compound	symmetry	case	functional	remark	A_iso(²⁹Si) [MHz]	axial component b of the ²⁹Si hyperfine tensor (A∥ = a + 2b) [MHz]
diamond cubic Si	Fd-3m	In on Si's site next to Se on Si's site, charge 0, spin 1/2, about C3v symmetry, nucleus: Si with 4 Si at 2.35 to 2.36 Å, 5.82 Å from the atom with the most spin, mean of 3 alike	PBEsol on HSE06 geometries	probably depends on the cell's size; the isotropic part lacks core polarization	-19.0	-0.28
4H-SiC	P63mc	Cl on C's site next to interstitial F, 4H polytype, charge +1, spin 1/2, on the hexagonal site of C, about C1 symmetry, nucleus: Si with 4 C at 1.88 to 1.90 Å and 1 Si at 2.63 Å, 2.63 Å from the atom with the most spin	DD-PBE0 on HSE06 geometries	rough, as it's sensitive to the k-mesh; the isotropic part lacks core polarization	-35.8	-1.31